Simulation summary

Bi3GaO6 (space group Cmc21) was studied in HSE06, where its calculated lowest direct bandgap equals 3.87 eV, its bandgap calculated with spin–orbit coupling (SOC) equals 3.01 eV and its calculated SOC-corrected minimum direct gap equals 3.14 eV.